1. hexagonal Ta2N (P-31m, no. 162), O_N center (site 2 of 2), 1/9 substitution: PBEsol near-Fermi-level density of states (DOS, window half-width ≈ 0.4 eV) 0.423 states/eV per atom